At the r²SCAN level, orthorhombic platinum nickel silicide PtNiSi$_{2}$ (#26) shows a D(E) averaged from about 0.2 eV below to about 0.2 eV above E$_{F}$ of 0.220 states/eV per atom.
According to PBE, a (101) slab of tetragonal Ta$_{2}$Si (ditantalum silicide) (#140) (5.9 Å thin film) has a D(E) averaged from about 0.2 eV below to about 0.2 eV above E$_{F}$ of 0.901 states/eV per atom.
According to PBEsol, trigonal copper hafnium phosphide Cu$_{2}$HfP$_{2}$ (#164) has a D(E) averaged from about 0.2 eV below to about 0.2 eV above E$_{F}$ of 0.128 states/eV per atom.
According to PBEsol, a (11$\bar{2}$0) slab of hexagonal FeCo intermetallic (#187) (7.3 Å thin film) (remark: doubtful) has a D(E) averaged from about 0.2 eV below to about 0.2 eV above E$_{F}$ of 2.481 states/eV per atom.